DFT (PBEsol) predicts that ordered Mg$_{0.125}$Cd$_{0.375}$Zn$_{0.5}$O in Cm has a formation energy from the elements of -1.43 eV per atom.
DFT (PBEsol) gives HfSiC$_2$ in Cm an average distance from Hf to its 4 nearest neighbors of 2.156 Å.